DFT results

Within HSE06, the (11-20) surface of BaSrBiAt in R3m (10.0 Å film) is found to have an E<sub>vac</sub> − E<sub>VBM</sub> of 3.76 eV.